Simulation summary

B₄N₃P [Cm, No. 8], +1.5% biaxial strain in the (001) plane, other dimensions held | GFN1-xTB (tight binding) | CBM effective mass: 1.75 m₀
Na2Cu2TeO6 [C2/m], +1% uniaxial strain along [001] | DFT (PBEsol) (remark: doubtful) | CBM effective mass: 5.00 m₀
ordered Cd₀.₇₅Zn₀.₂₅Se₀.₅Te₀.₅ [Cm, No. 8], -1% uniaxial strain along [001] | DFT (PBE) | CBM effective mass: 0.05 m₀
S [P3₂21, No. 154], +0.75% biaxial strain in the (0001) plane | rev-vdW-DF2 | CBM effective mass: 0.61 m₀
HfPtS₄ [P2/m, No. 10] | DFT (LDA) | CBM effective mass: 0.45 m₀
HfSnSi₂O₈ [I4̄m2, No. 119] | DFT (PBEsol) | CBM effective mass: 0.42 m₀
2H-WSe₂ | optB88-vdW | CBM effective mass: 0.46 m₀
HfZrGe2O8 [P2] | DFT (PBEsol) | CBM effective mass: 0.47 m₀